Calculated properties

## Nb6SnS8 [P-3], Se substituting for S (4-fold site), 1 in 24
r²SCAN results
ΔE$_{sub}$: 0.5 eV

## monoclinic Zn$_{3}$SSe$_{2}$ [Cc], I on the S site, substituted fraction x = 1/6
r2SCAN+D3(BJ) results
remark: doubtful: it includes the strain energy of another functional's geometry
ΔE$_{sub}$: 2.9 eV

## hexagonal InGaO3 [P63/mmc], Al substituting for In, 1 in 8
GGA-PBEsol results
ΔE$_{sub}$: -2.9 eV

## Ag2Te2Se [P-1], Cl substituting for Te, 1 in 14
GGA-PBEsol results
ΔE$_{sub}$: -0.8 eV

## Ge3Si [R3m], Pb substituting for Ge (site 4 of 12), 1 in 36
GGA-PBEsol results
remark: doubtful: it relaxed to a cell whose proportions differ from the given one's by over 8%
ΔE$_{sub}$: 1.0 eV

## monoclinic Mg$_{6}$Pt$_{5}$Au [P2/m], Ca on the Mg site (next to 2 Au, 4 Mg and 6 Pt), substituted fraction x = 1/12
HSE results
ΔE$_{sub}$: 0.9 eV

## tetragonal ordered In$_{0.6}$Ga$_{0.4}$N [I$\bar{4}$m2], Ge on the Ga site, substituted fraction x = 1/10
WC results
remark: doubtful: it includes the strain energy of another functional's geometry
ΔE$_{sub}$: 1.0 eV

## monoclinic SrLaFeSnO$_{6}$ [Pc], Zn on the Fe site, substituted fraction x = 1/4
GGA-PBEsol results
remark: not the ground state
ΔE$_{sub}$: 0.0 eV

## alpha-Zn$_{3}$V$_{2}$O$_{8}$, H on the O site (4-fold site), substituted fraction x = 1/16
HSE results
remark: doubtful: it includes the strain energy of another functional's geometry
ΔE$_{sub}$: 4.5 eV

## Y4IrTe3 [Cmmm], La substituting for Y (next to 2 Ir and 4 Te), 1 in 16
optB88-vdW results
remark: doubtful: it includes the strain energy of another functional's geometry
ΔE$_{sub}$: -0.1 eV

## kesterite Cu2ZnSnSe4 [I-4], Ga substituting for Sn, 1 in 4
GGA-PBEsol results
ΔE$_{sub}$: -0.5 eV

## MoSi5C6 [P3m1], Sb substituting for Si (site 4 of 5), 1 in 20
PET-MAD-S 1.6 (machine-learned potential) results
ΔE$_{sub}$: 3.8 eV

## trigonal Mg$_{3}$RuZn$_{8}$ [P3m1], Cd on the Mg site (next to 1 Mg, 3 Ru and 12 Zn), substituted fraction x = 1/9
SOGGA results
ΔE$_{sub}$: 0.7 eV

## Sn3Ge3Si4 [Cm], As substituting for Ge (next to 1 Ge, 1 Si and 2 Sn), 1 in 9
HSE results
remark: doubtful: it includes the strain energy of another functional's geometry
ΔE$_{sub}$: 0.6 eV

## tetragonal NaBa$_{2}$O$_{6}$I [I4/mmm], F on the O site, substituted fraction x = 1/18
GGA-PBEsol results
ΔE$_{sub}$: -1.1 eV

## SrTiP2O8 [C2/c], As substituting for P, 1 in 8
mBEEF results
remark: doubtful: it includes the strain energy of another functional's geometry
ΔE$_{sub}$: 4.3 eV

## tetragonal Y$_{4}$Au$_{3}$Zn [P4/mmm], Sn on the Zn site, substituted fraction x = 1/4
optB86b-vdW results
remark: doubtful: it includes the strain energy of another functional's geometry
ΔE$_{sub}$: -0.6 eV

## orthorhombic Y$_{2}$Ni$_{4}$ZnAs$_{3}$ [C222], Co on the Ni site (site 2 of 3), substituted fraction x = 1/12
r2SCAN+rVV10 results
remark: doubtful: it includes the strain energy of another functional's geometry
ΔE$_{sub}$: 0.3 eV

## monoclinic In$_{3}$Ga$_{3}$P$_{2}$Sb$_{4}$ [Cm], Pb on the In site (site 1 of 3), substituted fraction x = 1/9
mBEEF results
remark: doubtful: it includes the strain energy of another functional's geometry
ΔE$_{sub}$: 0.8 eV

## orthorhombic SrGa$_{2}$Se$_{2}$Te$_{2}$ [Cccm], I on the Se site, substituted fraction x = 1/8
GGA-PBEsol results
ΔE$_{sub}$: 0.7 eV

## tetragonal Hf$_{2}$Pt$_{9}$Zn [P4/mmm], Ti on the Hf site, substituted fraction x = 1/8
r²SCAN results
ΔE$_{sub}$: 0.9 eV

## 4H-SiC, Be on the Si site (site 1 of 2), substituted fraction x = 1/36
PET-OMat-S (machine-learned potential) results
ΔE$_{sub}$: 3.1 eV

## tetragonal ZnSiN$_{2}$ [I$\bar{4}$2d], In on the Zn site, substituted fraction x = 1/8
r2SCAN+D3(BJ)-ATM results
remark: doubtful: it includes the strain energy of another functional's geometry
ΔE$_{sub}$: 3.2 eV

## orthorhombic AgSbS [Pnma], N on the S site, substituted fraction x = 1/8
SCAN+rVV10 results
remark: doubtful: it includes the strain energy of another functional's geometry
ΔE$_{sub}$: 2.6 eV